Calculated properties

We ran hybrid DFT (HSE06) on In$_3$CuSb$_2$Te$_2$ (space group P-4m2) and found that its calculated lowest direct bandgap is 0.56 eV.

We ran r2SCAN+rVV10 on the $\mathrm{Vac_{Cu}}^{×}$ defect in CdCuAgSiTeSe$_3$ (space group P1) (Cu-rich regime) and found that its ΔE$_f$ is 0.11 eV.

We ran r2SCANh on Sc$_3$MnZn$_4$Ag$_8$F$_{28}$ (space group Pm) and found that its calculated band gap is 2.38 eV.

We ran BEEF-vdW against the same mixture relaxed again on V$_2$IrB$_2$ (vanadium iridium boride) (space group Pnnm) (compare: mixture) and found that its formation energy from competing phases (BEEF-vdW) is 51 meV atom⁻¹.

When MgHf$_2$Ni$_9$ intermetallic (space group R-3m) is calculated with DFT (r2SCAN), the formation energy per atom is -0.33 eV atom⁻¹.

When AgIrF$_6$ (silver iridium fluoride) (space group R-3) is calculated with DFT (r2SCAN), the atomic volume is 14.5 Å³ per atom.

When ilmenite-type ZnGeO3 (space group R-3) (start: r²SCAN, carriers: electrons) is calculated with G0W0@r2SCAN, with spin-orbit coupling where it matters, at 300 K, the m*$_{DOS}$ (electrons, G0W0) is 0.26 m_e.

When Ta$_4$Co$_5$ intermetallic (space group I4/mmm) is calculated with DFT (r2SCAN), the calculated band gap is 0.00 eV.